Computed values

Task: estimate the r2SCAN-L result for La2AgAuO4 in #2 (uniaxial strain ε = -1% along [010]) (remark: doubtful).
Answer: hole mass (harmonic mean over directions) 0.904 m_e

Q: What does rVV10 give for CO2 in Pbcn (at 1.5 GPa) (remark: doubtful: two programs disagree under rVV10)?
A: The hole mass (harmonic mean over directions) is 2.514 m_e.

Task: estimate the optPBE-vdW result for Ba2FeH6 in Fm-3m.
Answer: hole mass (harmonic mean over directions) 7.286 m_e and median energy of the optical transitions 6.588 eV

Q: What does vdW-DF2 give for C10H4Cl2N4Se4 in #14 (using the C10H4Cl2N4S4 cell parameters)?
A: The hole mass (harmonic mean over directions) is 1.962 m_e.

Q: What does MGGAC give for CaI2 (calcium iodide) in #62?
A: The hole mass (harmonic mean over directions) is 0.999 m_e.

Q: What does LDA give for PdS6Br2 in P-1 (-1% uniaxial strain along [001])?
A: The hole mass (harmonic mean over directions) is 1.303 m_e.

Q: What does PBEsol give for Pb2MgSe3 in #71 (biaxial ε_∥ = +3%, (001) plane)?
A: The hole mass (harmonic mean over directions) is 0.193 m_e, the energy relative to the unstrained cell is 13.79 meV/atom and the mean in-plane stress, positive in tension is 2.827 GPa.

Task: estimate the rev-vdW-DF2 result for GaSeBr7 in #7 (+2% strain along [100], no Poisson relaxation) (remark: doubtful).
Answer: hole mass (harmonic mean over directions) 3.294 m_e

Task: estimate the PBEsol+D3(BJ) result for tetragonal CHN in I4mm (at 2 GPa) (remark: doubtful).
Answer: hole mass (harmonic mean over directions) 2.419 m_e

Q: What does SCAN+rVV10 give for In4BP5 in #119?
A: The hole mass (harmonic mean over directions) is 0.178 m_e.

Task: estimate the vdW-DF2 result for Ga2Al5Sb7 in #160.
Answer: hole mass (harmonic mean over directions) 0.091 m_e

Q: What does r²SCAN give for Mg2SbN3 in #15?
A: The hole mass (harmonic mean over directions) is 0.625 m_e.

Q: What does r²SCAN give for LiZn2AlSe4 in #82 (using the LiCd2AlSe4 cell parameters)?
A: The hole mass (harmonic mean over directions) is 0.506 m_e, the shear modulus (Hill average) is 23.12 GPa, the Young's modulus (Hill average) is 55.37 GPa, the elastic constant C11 is 52.24 GPa and the elastic constant C12 is 19.47 GPa.

Q: What does r2SCAN+D3(BJ) give for C16H6Cl2N4 in P21/c (at 2 GPa)?
A: The hole mass (harmonic mean over directions) is 2.188 m_e.

Q: What does PBEsol+D3 give for zinc-blende magnesium selenide in #216 (sheared by +1.12% between the [001] and [110] axes)?
A: The hole mass (harmonic mean over directions) is 0.505 m_e, the energy relative to the unstrained cell is 0.237 meV/atom and the shear stress is 0.250 GPa.

Q: What does PBEsol give for ZnZrO3 (zinc zirconate) in #140 (remark: doubtful)?
A: The hole mass (harmonic mean over directions) is 1.082 m_e.